Computed values

Formula; Case; Functional; Remark; co-adsorption energy of both molecules before reaction, negative if bound [eV]; Final-state energy with the by-product desorbed, referenced to the isolated reactants [eV]; E_rxn at the preferred site among those considered (non-interacting reactants to non-interacting products) [eV]; Reaction energy ΔE_r before product desorption, referenced to the separated reactants [eV]; Desorption energy of both products into the gas phase [eV]
α-cristobalite SiO2(101) surface with 4.9 single silanol groups/nm²; "reaction O-Al(acac)2* + H2O + H2O → O-Al(OH)(acac)* + Hacac + H2O (co-reactant's ligand exchange; following O-H* + Al(acac)3 → O-Al(acac)2* + Hacac; the grafted Al is bonded to one O of the surface), calculated in a cell of 1.63 square nanometers"; HSE06-D3(BJ)//r2SCAN+rVV10; not checked against measurements; -0.80; 0.99; 0.59; -0.05; 1.04